## CHCHNH<sub>2</sub> adsorbed on the (10-11) facet of Ni<sub>2</sub>Al<sub>3</sub> with Al as the terminating layer
RPBE//rev-vdW-DF2 results
remark: the same calculation in rev-vdW-DF2 missed its lab check
formation energy referenced to gas-phase CH<sub>4</sub>, NH<sub>3</sub> and H<sub>2</sub>: 2.15 eV

## SiC (P63mc), recoiling C atom, 4H polytype, on one of the polytype's inequivalent sites, bonded to 4 Si, 192-atom cell at 0 K, kicked along [0.45 0.55 -1 0.12], 26° from pointing at a bonded neighbour, on a line that passes 0.8 Å from the C atom 3.0 Å ahead, one trajectory after a recoil of 51.4 eV
r2SCAN molecular dynamics results
E<sub>pot</sub>(t = 23.72 fs) − E<sub>pot</sub>(perfect crystal): 30.32 eV
E<sub>pot</sub>(t = 36.68 fs) − E<sub>pot</sub>(perfect crystal): 37.72 eV
E<sub>pot</sub>(t = 54.31 fs) − E<sub>pot</sub>(perfect crystal): 40.56 eV
E<sub>pot</sub>(t = 81.62 fs) − E<sub>pot</sub>(perfect crystal): 35.40 eV
E<sub>pot</sub>(t = 122.4 fs) − E<sub>pot</sub>(perfect crystal): 33.60 eV
E<sub>pot</sub>(t = 181.43 fs) − E<sub>pot</sub>(perfect crystal): 28.63 eV

## (0001)-oriented β-Si<sub>3</sub>N<sub>4</sub> functionalized with OH (6.0 nm⁻²) and NH (6.0 nm⁻²), ordered monolayer of the silanetriol C12H25F3O3Si (O-H* + R-Si(OH)3 → O-Si(OH)2R* + H2O, R = 12,12,12-trifluorododecyl), 4 molecules per nm², 2 per cell
r2SCAN+rVV10 on rev-vdW-DF2 geometries results
remark: this kind of calculation missed its lab check; such changes were mostly too negative; the silanes aren't cross-linked
work function change upon coating (vacuum level shift, no band bending): 0.68 eV

## zinc-blende GaAs (F-43m), As on Ga's site next to interstitial H, net spin 1 μB at charge 0 and 0 μB at charge -1
DFT-r2SCAN results
remark: one charge is never the lowest (negative U)
mass-weighted lattice relaxation ΔQ between the 0 and -1 charge states: 1.25 amu^½ Å
maximum atomic displacement between charge states 0 and -1: 0.04 Å

## pre-reactive complex for gas-phase ligand exchange between IrCl3 and SiH(CH3)3 to form IrHCl2 and SiCl(CH3)3, triplet state
ωB97X-D3(BJ) results
d(Ir–Cl) for the bond broken by the reaction: 2.22 Å
Mayer bond order of the Ir–Cl bond broken in the reaction: 1.00
d(Si–H) for the bond broken by the reaction: 1.90 Å
Mayer bond order of the Si–H bond broken in the reaction: 0.30
separation of the iridium and hydrogen atoms between which the reaction forms a bond: 1.62 Å
bond order (Mayer) of the Ir–H bond formed on going from reactants to products: 0.60

## H-covered Ge(001)-2×1, reaction SiCl4(g) + H* → SiCl3* + HCl(g) (exchange with a surface group; the two bonds swap partners) at a surface Ge atom, 2.56 nm² cell
r2SCAN+rVV10 results
change in zero-point energy from the separated reactants to the separated products: -0.04 eV

## α-cristobalite SiO2(101) with 4.9 single silanols per nm², band of the O-H stretch of OH bonded to Zr (the highest in wavenumber of 3 such; one mode per cell) at the reacting site before the step Zr-O-H* + Hf(NMe2)4 → Zr-O-Hf(NMe2)3* + HNMe2 (earlier: ZrCl4 binds at O-H and loses Cl as HCl, then H2O replaces the grafted group's Cl with OH, releasing HCl (three times)), 1.6 nm² cell
rev-vdW-DF2 results
remark: such values missed their lab check in r2SCAN+rVV10
harmonic frequency: 3796 1/cm

## amorphous In-Ga oxide (In:Ga = 3:1), In atom (bonded to 5 O; 3.60 Å from the defect) at an O vacancy with one H 2.3 Å away (charge -1; as H on metal; the missing O was bonded to 3 In; the metals nearest to the vacant site are In at 1.3 Å, In at 2.0 Å, In at 2.5 Å, In at 3.7 Å and In at 3.8 Å)
LAK on r2SCAN geometries results
remark: such values missed their lab check, which had only other elements; a learned potential made the glass; the structure isn't a minimum in HSE06; it may ionize in a larger cell; metals trap two of the electrons, and in HSE06 such forms are almost never as stable as charge +1
¹¹⁵In NQCC (C_Q): -189 MHz

## ZrSi<sub>2</sub> (zirconium disilicide) (Cmcm), ruthenium diffusion by exchange with a vacancy, on Zr's site, paired with a vacancy of Zr, axes c < a < b
RPBE on r2SCAN geometries results
remark: the same calculation in r2SCAN missed its lab check
Q at fixed vacancy concentration: 3.31 eV

## ordered Hf<sub>0.5</sub>Zr<sub>0.5</sub>O<sub>2</sub> (Pc), zirconium vacancy defect complexed with tantalum substituting for hafnium, polar orthorhombic phase, Hf and Zr in alternate (001) planes, charge -1, atom: O with 1 O at 1.49 Å and 1 Hf at 2.12 Å, 1.7 Å from the defect
PBEsol ΔSCF on r2SCAN geometries results
remark: such values missed their lab check
ΔE<sub>B</sub>(O 1s) relative to the same site in the perfect lattice: 1.22 eV
O 1s binding energy minus its site-averaged value in the defect-free lattice: 1.00 eV

## gaseous LuBr, name: lutetium monobromide
binary-encounter-Bethe (BEB) theory on G0W0 levels//ωB97X-D3(BJ) results
remark: not checked against measurements
electron-impact TICS at 50 eV: 9.92 Å²
electron-impact TICS at 70 eV: 9.88 Å²
electron-impact TICS at 100 eV: 9.27 Å²
electron-impact TICS at 200 eV: 7.25 Å²
electron-impact TICS at 500 eV: 4.54 Å²
electron-impact TICS at 1000 eV: 2.97 Å²

## single-layer α-In<sub>2</sub>Se<sub>3</sub>-structured In<sub>2</sub>S<sub>2</sub>Se with atomic planes S/In/Se/In/S from the bottom up, in a form that is polar, but stacked as AbBaC, on the polar form's lattice
DFT-r2SCAN results
remark: not checked against measurements
total energy minus that of the polar structure: 2.68 meV per 5-atom cell

## shorted capacitor of wurtzite Al0.67Sc0.33N (0001) on Mo(110) and under Ti-ended TiN(111), 8 cation planes thick, ordered alloy with zigzag chains of the rarer cation, bcc Mo and rock-salt TiN strained to fit the film, abrupt single-domain model, at the bottom electrode
PBEsol on r2SCAN+rVV10 geometries results
remark: the same calculation in r2SCAN+rVV10 missed its lab check; the top electrode is strained by up to 5.6%; includes any change in the interface's bonding
change in electron barrier height on polarisation reversal (pointing away from the electrode minus towards it): -0.31 eV

## SiO<sub>2</sub> layer on the (001) surface of silicon, Si dangling bond (backed by two Si and one O) (charge 0; spin moment 1 μB; 1.3 Å into the Si from the interface; nearest its centre are Si at 0.0 Å, O at 1.6 Å and Si at 2.3 Å) in a stack
PBEsol on HSE06 geometries results
remark: atoms' shifts narrowly missed their lab check; one small model of the interface
initial-state Si 2p XPS shift produced by the defect at a single atomic site 0.0 Å from its center: 0.13 eV
initial-state O 1s XPS shift produced by the defect at a single atomic site 1.6 Å from its center: 0.09 eV
mean initial-state Si 2p core-electron binding energy shift (ΔCEBE) induced by the defect on 2 atoms lying 2.3 Å from its centre: 0.07 eV
initial-state Si 2p XPS shift produced by the defect at a single atomic site 3.2 Å from its center: 0.03 eV
mean initial-state Si 2p core-electron binding energy shift (ΔCEBE) induced by the defect on 2 atoms lying 3.7 Å from its centre: 0.01 eV
mean initial-state Si 2p core-electron binding energy shift (ΔCEBE) induced by the defect on 3 atoms lying 3.8 Å from its centre: 0.00 eV

## F-for-N substitution in amorphous HfO<sub>2</sub> and amorphous SiO<sub>2</sub> sandwiched between TiN(001) electrodes with 1.7 extra O per nm², in the electrode's outer plane at interface 1 (with the amorphous HfO2), at a site bonded to 5 Ti, 8.6×10¹³ per cm²
DFT-PBEsol results
remark: one site in one model; not checked against measurements
formation energy with E<sub>F</sub> at the electrode Fermi level, relative to F<sub>2</sub> and N<sub>2</sub> molecules: -1.74 eV

## a-In–Ga–Zn–O with cation ratio In:Ga:Zn = 2:3:1, O atom (bonded to 2 In and 1 Ga at 1.82 to 2.17 Å), defect-free, quenched sample 3
DFT-r2SCAN results
remark: such values missed their lab check; a learned potential made the glass
¹⁷O quadrupolar coupling constant C_Q: 4.52 MHz
asymmetry parameter η of the electric field gradient tensor: 0.58